Calculated properties

formula & symmetry & functional & result \\
\hline
BaLuAgSe₂S & Cmcm & r2SCAN+rVV10 & conduction-band effective mass along a 0.34 m₀; conduction-band effective mass along b 0.78 m₀; effective electron mass in the c direction 0.94 m₀ \\
Ti₆TaMo₂ & C2/m & r²SCAN & C44 59.9 GPa; C55 50.5 GPa; C66 52.0 GPa; C15 -0.2 GPa; C25 2.7 GPa; C35 7.5 GPa \\
BaTi₄(PO₄)₆ & R3̄ & r2SCAN+SOC & SOC-corrected r2SCAN band gap 3.35 eV \\
Ba₄Zn₄N & I4/mmm & r²SCAN & main component Vzz of the EFG tensor at Ba -11.5 ×10²¹ V/m²; ηQ(Ba) 0.48; absolute value of eQV_zz/h at the barium nucleus 65.7 MHz; highest Ba NQR frequency 34.1 MHz; main component Vzz of the EFG tensor at N 1.93 ×10²¹ V/m²; ηQ(N) 0.00 \\
NaPu₂Cl₆ & P4₂/mnm & r2SCAN+rVV10 & electron density-of-states effective mass 13 m₀; Nc at 300 K 1.2e+21 cm^-3; energy offset of the next same-spin conduction band 0.00 eV; spin splitting between the conduction band edges 1.68 eV; valence band DOS mass 20 m₀; effective valence band density of states (300 K) 2.2e+21 cm^-3 \\
Tl2Au4S3 & Pmmn & r²SCAN & number of electrons in occupied 6s states per Tl atom 1.9; occupied Tl 6s band center relative to the valence band maximum -4.71 eV; number of electrons in occupied 6p states per Tl atom 1.1; number of electrons in occupied 5d states per Au atom 9.5; occupied Au 5d band center relative to the valence band maximum -3.51 eV; number of electrons in occupied 3p states per S atom 4.6 \\
Cs₃NaAg₂F₉ & P3̄m1 & r²SCAN & average electron effective mass 3.30 m₀ \\
Au₈Sn₂Si & C2/m & r²SCAN & Au 5d partial density of states at the Fermi level per eV per Au atom 0.10; Sn 5s partial density of states at the Fermi level per eV per Sn atom 0.11; Sn 5p partial density of states at the Fermi level per eV per Sn atom 0.43; Si 3p partial density of states at the Fermi level per eV per Si atom 0.42 \\
Ca₃AgGa₃Si₂ & P6̄2m & r²SCAN & unscreened Drude plasma energy 3.19 eV; minimum Drude plasma frequency over polarization directions 3.11 eV; first (lowest) plasmon energy 13.59 eV; absorptance averaged over the solar spectrum in the opaque limit 43 %; T_vis of a 10 nm film 14 %; hyperbolic bandwidth 0.00 eV \\
MgCu₄Ge & F4̄3m & r²SCAN & reflectance (λ = 450 nm) 62 %; reflectance (λ = 550 nm) 64 %; reflectance (λ = 633 nm) 73 %; reflectance (λ = 650 nm) 74 % \\
CsKPdBr₄ & Pmmm & r2SCAN+rVV10 & ΔHf -1.34 eV/atom \\
LaCu₂Zn₃ & P6/mmm & r²SCAN & dNN(Cu–Zn) 2.60 Å; dNN(La–Cu) 3.04 Å \\
MnAuSb2 & Pm & r²SCAN & site-projected magnetic moment of Mn 4.10 μ_B \\
La₂Rh₂Sn & C2/c & HSE & computed electronic band gap 0.00 eV \\
Sc₂RhIr & Fm3̄m & r²SCAN & real part of the relative permittivity at 633 nm -8.3; Im(ε) at 633 nm 10 \\
ScMnPdPt & F4̄3m & r2SCAN+SOC & Mn orbital moment for magnetization along the a axis 0.005 μ_B; Pd orbital moment for magnetization along the a axis 0.015 μ_B; Pt orbital moment for magnetization along the a axis 0.037 μ_B \\